Calculations on Ti3NbRu4 (space group Pmmm) with r2SCAN yield a modulus of rigidity of 112 GPa, a Young's modulus of 291 GPa, a ν of 0.29, a mass per unit volume of 9.01 g/cm^3, a bulk modulus B of 236 GPa and a universal anisotropic index of 0.27. With r2SCAN+rVV10, we obtain for C20H22Br2N2O2 (space group P-1) a modulus of rigidity of 5.1 GPa, a Young's modulus of 13.8 GPa, a ν of 0.34, a mass per unit volume of 1.72 g/cm^3, a bulk modulus B of 13.3 GPa and a universal anisotropic index of 3.4. Calculations on BaGa2O4 (barium gallate) (space group Cmc2_1) with r2SCAN yield a modulus of rigidity of 37.3 GPa, a Young's modulus of 96.9 GPa, a ν of 0.30, a mass per unit volume of 5.29 g/cm^3, a bulk modulus B of 77.3 GPa and a universal anisotropic index of 0.21. In the lab, Ba(ClO3)2·H2O (C2/c) shows a density of 3.179 g/cm³ (listed as specific gravity). Calculations on Ba(ClO3)2·H2O (space group C2/c) with r2SCAN yield a modulus of rigidity of 15.0 GPa, a Young's modulus of 39.3 GPa, a ν of 0.31, a mass per unit volume of 3.25 g/cm^3, a bulk modulus B of 34.3 GPa and a universal anisotropic index of 0.82. Calculations on Ti6IrP2 (space group P-62m) with r2SCAN yield a modulus of rigidity of 79.7 GPa, a Young's modulus of 204 GPa, a ν of 0.28, a mass per unit volume of 6.48 g/cm^3, a bulk modulus B of 155 GPa and a universal anisotropic index of 0.31. With r2SCAN, we obtain for Ca6Ge2N (space group Fm-3m) a modulus of rigidity of 37.2 GPa, a Young's modulus of 86.0 GPa, a ν of 0.16, a mass per unit volume of 2.98 g/cm^3, a bulk modulus B of 41.7 GPa and a universal anisotropic index of 0.00. With r2SCAN, we obtain for ScRhSn (space group P-62m) a modulus of rigidity of 45.8 GPa, a Young's modulus of 122 GPa, a ν of 0.34, a mass per unit volume of 7.91 g/cm^3, a bulk modulus B of 120 GPa and a universal anisotropic index of 1.1. With r2SCAN+rVV10, we obtain for KDyS2 (space group R-3m) a modulus of rigidity of 32.9 GPa, a Young's modulus of 81.0 GPa, a ν of 0.23, a mass per unit volume of 4.35 g/cm^3, a bulk modulus B of 50.1 GPa and a universal anisotropic index of 0.54. Calculations on TeS2 (space group R-3m) with r2SCAN+rVV10 yield a modulus of rigidity of 17.3 GPa, a Young's modulus of 44.1 GPa, a ν of 0.27, a mass per unit volume of 4.25 g/cm^3, a bulk modulus B of 26.5 GPa and a universal anisotropic index of 4.1. Calculations on TlBr3 (thallium(III) bromide) (space group C2/m) with r2SCAN+rVV10 yield a modulus of rigidity of 7.2 GPa, a Young's modulus of 18.5 GPa, a ν of 0.29, a mass per unit volume of 5.72 g/cm^3, a bulk modulus B of 14.0 GPa and a universal anisotropic index of 0.68. Calculations on Tl5Se2I (space group I4/mcm) with r2SCAN+rVV10 yield a modulus of rigidity of 11.8 GPa, a Young's modulus of 30.5 GPa, a ν of 0.29, a mass per unit volume of 8.54 g/cm^3, a bulk modulus B of 23.9 GPa and a universal anisotropic index of 0.34. Calculations on MgNbPd6 (space group P4/mmm) with r2SCAN yield a modulus of rigidity of 73.4 GPa, a Young's modulus of 193 GPa, a ν of 0.31, a mass per unit volume of 10.3 g/cm^3, a bulk modulus B of 170 GPa and a universal anisotropic index of 0.81.